Simulation summary

Compound & Functional & Remark & Result \\
\hline
Pnma GeSe(100) on R-3c Ga2O3(10-11) & r²SCAN+rVV10 & - & work of separation 0.51 J/m^2; shortest nearest-neighbour distance across the interface 1.95 Å; interface dipole -0.44 eV \\
P63/mmc Hf(0001) on P-3m1 NiTe2(0001) & r²SCAN+rVV10 & - & work of separation 2.52 J/m^2; shortest nearest-neighbour distance across the interface 2.78 Å; work function of the film minus that of the substrate -0.09 eV \\
Al3Sc(111) on Sc-ended ScB2(11−21) (aluminium diboride structure) & r²SCAN+rVV10 & - & work of separation 2.02 J/m^2; work of adhesion W_ad (at most 2γ_metal) 2.02 J/m^2; contact angle 70 deg; film–substrate separation 1.87 Å \\
osmium(0001) deposited on lithium tantalate (10−10) (lithium niobate type) & r²SCAN+rVV10 & this method failed a lab check: a work of adhesion's change between two substrates & work of separation 1.38 J/m^2; work of adhesion W_ad (at most 2γ_metal) 1.38 J/m^2; contact angle 128 deg \\
lanthanum yttrium oxide (100) on top of cadmium tin arsenide (110) & r²SCAN+rVV10 & - & work of separation 1.24 J/m^2; shortest nearest-neighbour distance across the interface 2.04 Å; interface dipole -1.13 eV \\
bilayer Pd3Pb2Te2 & r²SCAN+rVV10 & - & work of separation 0.568 J/m^2; shear-mode force constant per unit area 30.6 GPa/nm; vdW gap between facing atomic planes 2.279 Å \\
I-42d AgAlSe2(101) on Pa-3 RuSe2(100) & r²SCAN+rVV10 & - & work of separation 0.59 J/m^2; shortest nearest-neighbour distance across the interface 2.58 Å; interface dipole 0.12 eV \\
iridium(111) deposited on Sr-terminated SrVO₃(001) (cubic perovskite type) & r²SCAN+rVV10 & this method failed its lab check & work of separation 1.50 J/m^2; work of adhesion W_ad (at most 2γ_metal) 1.50 J/m^2; contact angle 119 deg \\
Cmcm ScGe2(010) on Cmce Bi2TeO6(010) & r²SCAN+rVV10 & this method failed a lab check: work of separation & work of separation 3.31 J/m^2 \\
niobium pentoxide (100) on top of Ge₂ON₂(110) & r²SCAN+rVV10 & - & work of separation 2.01 J/m^2; shortest nearest-neighbour distance across the interface 1.81 Å; interface dipole 0.36 eV \\
cadmium diphosphide (100) on top of Ba₃P₂O₈(01-15) & r²SCAN+rVV10 & - & work of separation 0.70 J/m^2; shortest nearest-neighbour distance across the interface 2.25 Å; interface dipole 0.77 eV \\
Sm₂O₂Te(101) on top of germanium selenide (100) & r²SCAN+rVV10 & - & work of separation 0.71 J/m^2; shortest nearest-neighbour distance across the interface 1.83 Å; interface dipole -1.37 eV \\
P-3m1 SnS2(0001) on R-3m Tl2O(0001) & r²SCAN+rVV10 & - & work of separation 0.36 J/m^2; shortest nearest-neighbour distance across the interface 3.77 Å; interface dipole 0.36 eV \\
Fm-3m NiSi2(110) on F-43m SiC(110) & r²SCAN+rVV10 & this method failed a lab check: work of separation & work of separation 2.64 J/m^2 \\
P63mc AlN(11-20) on Fd-3m Si(110) & r²SCAN+rVV10 & - & work of separation 2.28 J/m^2; smallest atom-to-atom distance between the two slabs 1.80 Å; interface dipole -1.39 eV \\
A15 tungsten(111) on top of diplatinum silicide (101) & r²SCAN+rVV10 & - & work of separation 4.81 J/m^2; shortest nearest-neighbour distance across the interface 2.66 Å; work function of the film minus that of the substrate -0.49 eV \\
CaNb₂O₄(010) on top of MgMoN₂(0001) & r²SCAN+rVV10 & - & work of separation 3.32 J/m^2; shortest nearest-neighbour distance across the interface 2.20 Å \\
magnesium silicon arsenide (101) on top of silver gallium sulfide (101), coincidence cell 3 & r²SCAN+rVV10 & - & work of separation 1.12 J/m^2; smallest atom-to-atom distance between the two slabs 2.39 Å; interface dipole -1.11 eV \\
Pm-3m LaSn3(110) on Im-3 IrP3(110) & r²SCAN+rVV10 & this method failed a lab check: work of separation & work of separation 2.22 J/m^2 \\
Pnma LaYO3(100) on Pm-3m BaZrO3(110) & r²SCAN+rVV10 & - & work of separation 2.70 J/m^2; shortest nearest-neighbour distance across the interface 2.11 Å; interface dipole -0.37 eV \\
hexagonal boron nitride (0001) on top of cubic germanium telluride (100) & r²SCAN+rVV10 & - & work of separation 0.34 J/m^2; shortest nearest-neighbour distance across the interface 3.60 Å; interface dipole -0.29 eV \\
Ba₃W₂O₉(01-12) on top of cadmium cyanamide (01-12) & r²SCAN+rVV10 & - & work of separation 0.51 J/m^2; shortest nearest-neighbour distance across the interface 2.26 Å; interface dipole -0.30 eV \\
PtCoO₂(01-12) on top of scandium(III) selenide (001) & r²SCAN+rVV10 & this method failed a lab check: work of separation & work of separation 1.22 J/m^2 \\
I41md NbAs(103) on Pnnm Zr2Se(100) & r²SCAN+rVV10 & - & work of separation 2.17 J/m^2; shortest nearest-neighbour distance across the interface 2.46 Å; work function of the film minus that of the substrate 1.02 eV \\
hexagonal copper aluminum oxide (10-10) on top of RbLaS₂(0001) & r²SCAN+rVV10 & - & work of separation 0.17 J/m^2; shortest nearest-neighbour distance across the interface 2.91 Å; interface dipole 0.62 eV \\
platinum(110) on top of lanthanum oxytelluride (103) & r²SCAN+rVV10 & this method failed a lab check: work of separation & work of separation 2.01 J/m^2 \\
tantalum(110) on top of molybdenum monocarbide (10-10) & r²SCAN+rVV10 & - & work of separation 6.28 J/m^2; shortest nearest-neighbour distance across the interface 2.16 Å; work function of the film minus that of the substrate -0.51 eV \\
P63/mmc Ta2AlC(0001) on Cmc21 ZrGeTe4(010) & r²SCAN+rVV10 & this method failed a lab check: work of separation & work of separation 2.35 J/m^2 \\
cadmium telluride (110) on top of gallium arsenide (110) & r²SCAN+rVV10 & - & work of separation 0.40 J/m^2; smallest atom-to-atom distance between the two slabs 2.54 Å; interface dipole -0.17 eV \\
hafnium disilicide (021) on top of In₄Sn₃O₁₂(001) & r²SCAN+rVV10 & this method failed a lab check: work of separation & work of separation 2.12 J/m^2 \\
diplatinum silicide (112) on top of bismuth ferrite (11-20) & r²SCAN+rVV10 & this method failed a lab check: work of separation & work of separation 1.89 J/m^2 \\
P63/mmc Sr(0001) on R3m ZrCl2(0001) & r²SCAN+rVV10 & this method failed a lab check: work of separation & work of separation 0.39 J/m^2 \\